First-principles data

LDA predicts that ordered NaMg0.5Zn0.5 (P63/mmc, #194) (same cell size and shape as Na2MgCd) has a mean distance to the closest neighbouring atom of 3.005 Å and an average of the 11 shortest interatomic distances from the Zn site of 3.163 Å.

WC gives V2MoRu (Fm-3m, #225) (under an applied pressure of 4.5 GPa) (remark: doubtful) a mean magnitude of the group velocity on the Fermi surface of 3.145 10⁵ m/s.

GFN1-xTB (tight binding) gives GaIn5N6 (P3m1) (-1.2% uniaxial strain along [0001]) a strain energy of 0.852 meV per atom and a σ_uniaxial (tensile > 0) of -1.342 GPa.

PET-MAD-S 1.6+D3(BJ) (machine-learned potential) predicts that YInGa4N6 (Cm, #8) (+2.4% biaxial strain parallel to (010)) has an average volume per atom of 13.2 Å^3/atom.

GGA-PBEsol gives brookite (titanium(IV) oxide) (+0.8% biaxial strain parallel to (010)) a m_h* (harmonic average over directions) of 1.472 mₑ, a strain energy of 1.049 meV per atom and a ⟨σ_∥⟩ (tension positive) of 2.146 GPa. As measured, unstrained TiO2 (anatase, I41/amd) has a hole mass of 0.8 m_e (298 K).

HSE06+D3(BJ) gives Na2CuCl3 (P-3m1, #164) (under an applied pressure of 12 GPa) a calculated E_g^dir of 4.615 eV.

GGA-PBEsol predicts that Ag4CuAl5 (P-6m2, #187) (under an applied pressure of 3 GPa) has a unit-cell edge length a of 2.875 Å, a lattice parameter c of 21.37 Å, a volumetric mass density of 6.840 g/cc, a mean distance to the closest neighbouring atom of 2.685 Å, a shortest Cu–X distance (X in the first shell) of 2.536 Å and a longest Cu–neighbour distance in the first coordination sphere of 2.536 Å.

MACE-MPA-0 (machine-learned potential) gives Au3Cu5Sb8 (P-3m1) (+1% biaxial strain in the (0001) plane) a strain energy of 1.541 meV per atom and a ⟨σ_∥⟩ (tension positive) of 1.145 GPa.

r²SCAN predicts that VTaCSi (R3m) (at 10 GPa) has an average volume per atom of 12.2 Å^3/atom.

HSEsol predicts that an atomically thin sheet of ordered Mo0.5W0.5S2 (in-plane uniaxial ε = +3%, ⊥ shortest lattice translation) has a valence band maximum below the vacuum level of 6.26 eV.

GGA-PBE gives TaOSe (Pmn21) (remark: doubtful: it includes the strain energy of another functional's geometry) a formation energy from the elements of -1.35 eV per atom.

GGA-PBEsol gives HfSn3O8 (C222, #21) (biaxially strained by -2.25% in the (001) plane, cell otherwise fixed) (remark: doubtful) a m_h* (harmonic average over directions) of 2.516 mₑ.